DFT results

## GeLuS [P4/nmm]
DFT-PBEsol results
C33: 165.5 GPa
C44: 40.49 GPa
intraband plasma frequency ω$_{p}$ (isotropic average): 5.738 eV
intraband plasma frequency ω$_{p}$ (E ∥ ab): 6.935 eV
Drude ħω_p (c-axis component): 1.608 eV
direction-averaged resistivity scaling figure of merit (ρ$_{0λ}$): 15.22 10⁻¹⁶ Ω m²

## CrN$_{3}$WZr [P3m1]
DFT-PBEsol results
C33: 687.1 GPa
C44: 122.5 GPa
Poisson's ratio (Hill): 0.273
isotropic aggregate V$_{P}$: 7.304 km s⁻¹
transverse sound velocity v$_{t}$ of the polycrystalline aggregate: 4.083 km s⁻¹
Debye temperature from elastic constants: 628.2 K